[optB88-vdW//rev-vdW-DF2] CH2CCH2* + O* → CH2CCH* + OH* step on the (321) surface of Mo (remark: the same calculation in rev-vdW-DF2 missed its lab check): activation barrier from the separately adsorbed reactants = 1.19 eV
[RPBE//rev-vdW-DF2] elementary step AlH(CH3)2Cl* + Ti(CH3)Cl2* → Al(CH3)2Cl* + TiH(CH3)Cl2* on Al-terminated Al3Ti(110) (remark: the program warned about an electronic state; only an estimate, as no saddle converged): activation barrier from the separately adsorbed reactants = 1.22 eV
[r2SCAN+rVV10//rev-vdW-DF2] reaction Cu(cod)* + O* → Cu(cyclo[CH2CH2CHCHCH2CHCHCH])* + OH* on Cu(111), cod: 1,5-cyclooctadiene (remark: the same calculation in rev-vdW-DF2 missed its lab check; a lower minimum lies just before the saddle): activation barrier from the separately adsorbed reactants = 0.70 eV
[r2SCAN+rVV10//rev-vdW-DF2] surface reaction RhF6(ads) + H(ads) → RhF5(ads) + HF(ads) on Al/Rh-terminated RhAl(110) (remark: the same calculation in rev-vdW-DF2 missed its lab check; the surface itself rearranges; only an estimate, as no saddle converged; the top lies below the separated reactants or products): activation barrier from the separately adsorbed reactants = -0.61 eV
[r2SCAN+rVV10//rev-vdW-DF2] reaction Ir(CH2CHCHCH2)(Cp)* + O* → Ir(CH2CHCHCH2)* + cyclo[CH(O)CHCHCHCH]* on Ir(111) (remark: the same calculation in rev-vdW-DF2 missed its lab check; the path may rise further; only an estimate, as no saddle converged): activation barrier from the separately adsorbed reactants = 0.99 eV
[rev-vdW-DF2] the reaction Ru(OH)* + H* → Ru* + H2O* on Ru/Si-terminated CsCl-type RuSi(110) (remark: this method missed its lab check; the saddle is only one stage's, and another may be higher; DFT didn't follow the whole path): activation barrier from the separately adsorbed reactants = 1.00 eV
[RPBE//rev-vdW-DF2] W(OH)* + H* → W* + H2O* on W(110) (remark: the saddle is only one stage's, and another may be higher; DFT didn't follow the whole path): activation barrier from the separately adsorbed reactants = 1.84 eV
[rev-vdW-DF2] reaction Mo(N(CH3)2)2(NH)* + H* → Mo(N(CH3)2)(NH)* + HN(CH3)2* on Mo/N-terminated β-Mo2N(001) (remark: this method missed its lab check; the saddle is only one stage's, and another may be higher; DFT didn't follow the whole path): activation barrier from the separately adsorbed reactants = 1.70 eV
[RPBE//rev-vdW-DF2] hydrogenation of the surface acac ligand to Hacac* by N2H4*, leaving NH2NH*, on Rh(211), Hacac: acetylacetone (enol), acac: acetylacetonate (remark: a lower minimum lies just before the saddle): activation barrier from the separately adsorbed reactants = 0.63 eV
[rev-vdW-DF2] surface reaction Ti(CH3)(NH)Cl3(ads) + H(ads) → Ti(NH)Cl3(ads) + CH4(ads) on N/Ti-terminated TiN(100) (remark: this method missed its lab check): activation barrier from the separately adsorbed reactants = 0.91 eV
[optB88-vdW//rev-vdW-DF2] reaction Ru(EtCp)* + O* → Ru(cyclo[C(CH2CH3)CCHCHCH])* + OH* on Ru(10-15) (remark: the same calculation in rev-vdW-DF2 missed its lab check; the barrier may be far too high, as the path may not begin at the reactant's lowest pose): activation barrier from the separately adsorbed reactants = 1.59 eV
[rev-vdW-DF2] the reaction SiF* + H* → HF* + Si* on Si-terminated tetragonal MoSi2(112) (remark: this method missed its lab check; the surface itself rearranges): activation barrier from the separately adsorbed reactants = 1.99 eV
[rev-vdW-DF2] Ti(N(CH3)2)2Cl2* + AlH2* → Ti(N(CH3)2)2Cl* + AlH2Cl* on the Al-terminated γ-TiAl(110) surface (remark: this method missed its lab check): activation barrier from the separately adsorbed reactants = 0.55 eV
[optB88-vdW//rev-vdW-DF2] RhF6(a) + H(a) → RhF5(a) + HF(a) step at the silicon-terminated (011) plane of the MnP-type phase of RhSi (indexed with b < a < c) (remark: the same calculation in rev-vdW-DF2 missed its lab check; only an estimate, as no saddle converged; further bonds break past the saddle): activation barrier from the separately adsorbed reactants = 1.27 eV
[rev-vdW-DF2] reaction Co(iPr-amd)2* + H* → Co(iPr-amd)* + HiPr-amd* on Co(0001), HiPr-amd: N,N'-diisopropylacetamidine, iPr-amd: N,N'-diisopropylacetamidinate (remark: this method missed its lab check; the saddle is only one stage's, and another may be higher; the barrier may be far too high, as the path may not begin at the reactant's lowest pose; DFT didn't follow the whole path): activation barrier from the separately adsorbed reactants = 2.20 eV
[optB88-vdW//rev-vdW-DF2] the reaction SiI* + H* → HI* + Si* on Si-terminated Mo5Si3(110) (remark: the same calculation in rev-vdW-DF2 missed its lab check): activation barrier from the separately adsorbed reactants = 1.85 eV